| formula | space group | theory | phonon-limited resistivity at 300 K [μΩ cm] |
|---|---|---|---|
| LiLuPd2 | P4/mmm | PBEsol | 11 |
| LaPdAl3 | I4mm | PBEsol | 26 |
| BaPtAs | P-6m2 | r²SCAN | 55 |
| CsCl-type LiPd | Pm-3m | PBEsol | 3 |